First-principles data

| formula | symmetry | method | remark | result |
|---|---|---|---|---|
| Sc2CO | C2/c, #15 | r²SCAN | - | D(EF) 0.026 per eV per atom |
| LaIr2 | Fd-3m, #227 | r²SCAN | - | intraband plasma frequency 2.51 eV; RMS Fermi velocity 3.98 ×10⁵ m/s; λ × ρ0 31.7 ×10⁻¹⁶ Ω m² |
| Cs3Rb2US6 | C2/m | HSE06 | - | max. abs. magnetic moment per U atom (within atomic spheres) 0.26 Bohr magnetons; max. abs. magnetic moment per S atom (within atomic spheres) 0.23 Bohr magnetons |
| TlNiO3 | P21/c | r2SCAN+U | - | formation energy per atom -0.9 eV/atom |
| VAs3O9 | Cc, #9 | r2SCAN+U | - | b-axis electron effective mass 34 mₑ; electron mass in a direction 10° away from the perpendicular to the b–c plane 46 mₑ |
| In5Ga2Sn | P-1, #2 | r²SCAN | - | total DOS at the Fermi energy calculated with SOC 0.41 per eV per atom |
| La2YAl2 | P4/mbm, #127 | r²SCAN | - | principal component of the electric field gradient at the aluminum site -0.41 ×10²¹ V/m²; EFG asymmetry parameter η at the Al site 0.60; magnitude of the Al quadrupole coupling constant 1.45 MHz; Al NQR frequency ν_NQR (highest line) 0.411 MHz |
| SrMg2AuZn | I4mm, #107 | r²SCAN | - | bulk modulus B0 48 GPa |
| Na4AgPd3O8 | C2/m | r²SCAN | - | formation energy per atom -1.0 eV/atom |
| HfTeS4 | P2/m, #10 | r2SCAN+rVV10 | - | B/G 1.49; P-wave velocity VP 3.62 km s⁻¹; vt 2.16 km s⁻¹; Debye velocity 2.39 km s⁻¹; Debye temperature TD 248 K; minimum lattice thermal conductivity κ_min 0.54 W/m-K |
| Sr8CuZn2 | P-1, #2 | r²SCAN | - | principal component of the electric field gradient at the copper site 1.81 ×10²¹ V/m²; EFG asymmetry parameter η at the Cu site 0.34; magnitude of the Cu quadrupole coupling constant 9.65 MHz; Cu NQR frequency ν_NQR (highest line) 4.91 MHz |
| CaNiGa | P4/nmm, #129 | r²SCAN | - | elastic tensor component C11 113 GPa; elastic tensor component C12 18.0 GPa; elastic tensor component C13 37.0 GPa; elastic tensor component C33 70.3 GPa; elastic tensor component C44 27.9 GPa; elastic tensor component C66 24.6 GPa |
| YSiBO5 | P31 | r2SCAN shifted to the HSE06 gap | - | refractive index extrapolated to infinite wavelength 1.74; high-frequency relative permittivity 3.04; refractive index at a wavelength of 589 nm 1.76; long-wavelength Δn 0.014; birefringence at 589 nm 0.015; Abbe number 71 |
| Mg5Pd4Cu | P4/mmm | r²SCAN | elastically unstable | volumetric mass density 6.50 g cm⁻³ |
| BaAg2SnSb2 | P-3m1, #164 | r2SCAN+rVV10 | - | G 21.6 GPa; elastic modulus (E) 56.5 GPa; Poisson ratio (ν) 0.31; volumetric mass density 7.18 g cm⁻³; bulk modulus 44.0 GPa; universal elastic anisotropy index 1.2 |
| Rb2PaBr2Cl4 | I4/mmm, #139 | HSE06 | - | calculated minimum vertical gap between the valence and conduction bands 3.34 eV |
| Ca4H6O | P42/nmc, #137 | r2SCAN shifted to the HSE06 gap | - | energy at which direct absorption first reaches 1 per micrometre 4.32 eV; calculated absorption edge offset above Eg 0.13 eV; energy at which direct absorption first reaches 10 per micrometre 4.83 eV; direct absorption coefficient at 589 nm 0.00 per μm; limiting efficiency of a 0.5-micrometre-thick solar cell based on the direct absorption spectrum 0.0 % |
| Sc5Zr5Sn6 | Amm2 | r²SCAN | - | intraband plasma frequency 1.64 eV; RMS Fermi velocity 2.37 ×10⁵ m/s; λ × ρ0 45.0 ×10⁻¹⁶ Ω m²; ωp,min 1.59 eV; plasma frequency along the direction where it is highest 1.68 eV; resistivity × MFP along the best axis 39.5 ×10⁻¹⁶ Ω m² |
| WNi2Cu | P4/mmm | r²SCAN | - | principal component of the electric field gradient at the copper site 1.80 ×10²¹ V/m²; EFG asymmetry parameter η at the Cu site 0.00; magnitude of the Cu quadrupole coupling constant 9.58 MHz; Cu NQR frequency ν_NQR (highest line) 4.79 MHz |
| Ba2TiSnO6 | Fm-3m, #225 | r²SCAN | - | splitting of the top two valence bands 0.00 eV |
| La2AsS | P4/mmm | r2SCAN+rVV10 | - | NN La–As separation 3.01 Å; NN La–S separation 3.01 Å |
| SrNbO3 | P4/mbm, #127 | r²SCAN | - | D(EF) 0.25 per eV per atom |
| Sr4Hf3ZrO12 | P-1, #2 | r2SCAN shifted to the HSE06 gap | - | energy at which direct absorption first reaches 1 per micrometre 5.80 eV; calculated absorption edge offset above Eg 0.14 eV; energy at which direct absorption first reaches 10 per micrometre 6.15 eV; direct absorption coefficient at 589 nm 0.00 per μm; limiting efficiency of a 0.5-micrometre-thick solar cell based on the direct absorption spectrum 0.0 % |
| Sr2Zn6Ge3 | P-62m, #189 | r²SCAN | - | mean atomic volume 20 Å^3/atom |